Q: What does GW (G0W0 from PBE) give for CrO3 (space group Ama2)?
A: The theoretical Eg is 3.80 eV.
Measurements on CrO3 (Ama2) find an optical gap of 2.0 eV.

Task: estimate the rev-vdW-DF2 result for Cd2SeTe (space group P-4m2).
Answer: theoretical Eg 0.28 eV

Task: estimate the PBE+D3(BJ) result for orthorhombic Cu2GeSe3.
Answer: theoretical Eg 0.00 eV
Experimentally, it has a band gap of 0.8 eV.

Task: estimate the r²SCAN result for Ti2NbWCo8 (space group Pmm2).
Answer: theoretical Eg 0.00 eV